{"formula": "otherwise H-terminated Si(001)-(2×1)", "case": "reaction SiH2Cl* + H* → SiH2* + HCl(g) (elimination from an adsorbed fragment; the group's Cl leaves with the other site's H, and its Si atom bonds to that site) at the two atoms of one dimer (Si-SiH2Cl and Si-H), A = 2.36 nm² per surface cell", "xc": "RPBE//r²SCAN+rVV10", "remark": "not checked against measurements", "activation barrier relative to the start of the reaction pathway [eV]": 2.46, "energy barrier of the reverse surface reaction, from adsorbed products [eV]": 0.56}
{"formula": "α-cristobalite SiO2(101) with a surface F concentration of 4.9 × 10¹⁴ atoms/cm²", "case": "etch step (*O)2SiF2 + HCl(g) → (*O)SiClF2 + *OH (HCl breaking the Si-O back bond; once the site has reacted with 1 HF), simulation cell of 1.63 nm²", "xc": "HSE06-D3(BJ)//r²SCAN+rVV10 with a CCSD(T) cluster correction", "remark": "r2SCAN+rVV10 missed its lab check on barriers", "barrier height ΔE‡ above the adsorbed pre-reaction complex [eV]": 1.70, "transition-state energy relative to the separated reactants [eV]": 1.52, "backward barrier [eV]": 1.03, "overall activation barrier ΔE‡ (largest uphill difference between any state and a subsequent one) [eV]": 1.70}